Computed values

r2SCAN+rVV10 gives amorphous zirconium silicon hafnium aluminum oxide (Zr0.41Si0.25Hf0.22Al0.12O1.94) (remark: a learned potential made the glass) a mass density ρ_m of 5.305 g/cc, a modulus of elasticity of 114 GPa, an average cation coordination number of 5.57, an average bond length of 2.001 angstrom and an E_form of -3.41 eV/atom.
r2SCAN+rVV10 predicts that amorphous gallium tin silicon zinc oxide (Ga0.37Sn0.3Si0.22Zn0.11O1.705) (remark: a learned potential made the glass) has a mass density ρ_m of 5.003 g/cc, a modulus of elasticity of 101 GPa, an average cation coordination number of 4.80, an average bond length of 1.915 angstrom and an E_form of -2.08 eV/atom.
r2SCAN+rVV10 gives amorphous lanthanum niobium aluminum oxide (La0.52Nb0.33Al0.15O1.83) (remark: a learned potential made the glass) a mass density ρ_m of 5.440 g/cc, a modulus of elasticity of 85.1 GPa, an average cation coordination number of 6.33, an average bond length of 2.267 angstrom and an E_form of -3.42 eV/atom.
r2SCAN+rVV10 gives amorphous Si71P17Ca12 oxide (remark: a learned potential made the glass) a mass density ρ_m of 2.354 g/cc, a modulus of elasticity of 55.1 GPa, an average cation coordination number of 4.17, an average bond length of 1.717 angstrom and an E_form of -2.89 eV/atom.
r2SCAN+rVV10 predicts that amorphous Hf50Y50 oxynitride with 46% N (remark: a learned potential made the glass) has a mass density ρ_m of 7.444 g/cc, a modulus of elasticity of 130 GPa, an average cation coordination number of 5.71, an average bond length of 2.227 angstrom and an E_form of -2.81 eV/atom.
r2SCAN+rVV10 predicts that amorphous Si27.3Sr11.7O50N11 (remark: a learned potential made the glass) has a mass density ρ_m of 3.245 g/cc, a modulus of elasticity of 83.2 GPa, an average cation coordination number of 4.84, an average bond length of 2.059 angstrom and an E_form of -2.75 eV/atom.
r2SCAN+rVV10 gives amorphous tantalum hafnium aluminum oxide (Ta0.42Hf0.39Al0.19O2.115) (remark: a learned potential made the glass) a mass density ρ_m of 7.744 g/cc, a modulus of elasticity of 117 GPa, an average cation coordination number of 5.74, an average bond length of 2.005 angstrom and an E_form of -3.32 eV/atom.
r2SCAN predicts that amorphous Zr78Al15Co7 (remark: a learned potential made the glass) has a mass density ρ_m of 6.201 g/cc, a mean coordination of 12.3, an average bond length of 3.107 angstrom and an E_form of -0.0740 eV/atom.
r2SCAN+rVV10 predicts that amorphous Si-doped HfO2 (18 cation % Si) (remark: a learned potential made the glass) has a mass density ρ_m of 8.185 g/cc, a modulus of elasticity of 132 GPa, an average cation coordination number of 5.86, an average bond length of 2.041 angstrom and an E_form of -3.58 eV/atom.
r2SCAN+rVV10 gives amorphous Hf18.9Si11.7La5.8O50.9N12.7 (remark: a learned potential made the glass) a mass density ρ_m of 6.854 g/cc, a modulus of elasticity of 114 GPa, an average cation coordination number of 5.52, an average bond length of 2.099 angstrom and an E_form of -3.06 eV/atom.
r2SCAN+rVV10 gives amorphous Ti71Zr29 oxide (remark: a learned potential made the glass) a mass density ρ_m of 4.431 g/cc, a modulus of elasticity of 130 GPa, an average cation coordination number of 5.98, an average bond length of 2.007 angstrom and an E_form of -3.40 eV/atom.
r2SCAN+rVV10 gives amorphous La60Ti40 oxide (remark: a learned potential made the glass) a mass density ρ_m of 5.498 g/cc, a modulus of elasticity of 88.5 GPa, an average cation coordination number of 6.48, an average bond length of 2.311 angstrom and an E_form of -3.63 eV/atom.
r2SCAN+rVV10 gives amorphous Se-Ge-S (40 at.% Ge and 8 at.% S, balance Se) (remark: a learned potential made the glass) a mass density ρ_m of 4.327 g/cc, a modulus of elasticity of 23.7 GPa, a mean coordination of 2.74, an average bond length of 2.392 angstrom and an E_form of -0.185 eV/atom.
r2SCAN+rVV10 gives amorphous Hf79Ti21 oxide (remark: a learned potential made the glass) a mass density ρ_m of 8.375 g/cc, a modulus of elasticity of 152 GPa, an average cation coordination number of 6.26, an average bond length of 2.073 angstrom and an E_form of -3.64 eV/atom.
r2SCAN+rVV10 gives amorphous aluminum hafnium oxide (Al0.64Hf0.36O1.68) (remark: a learned potential made the glass) a mass density ρ_m of 5.945 g/cc, a modulus of elasticity of 154 GPa, an average cation coordination number of 5.25, an average bond length of 1.941 angstrom and an E_form of -3.41 eV/atom.
r2SCAN+rVV10 predicts that amorphous boron phosphorus silicon oxide (B0.66P0.19Si0.15O1.765) (remark: a learned potential made the glass) has a mass density ρ_m of 2.106 g/cc, a modulus of elasticity of 39.7 GPa, an average cation coordination number of 3.42, an average bond length of 1.453 angstrom and an E_form of -2.53 eV/atom.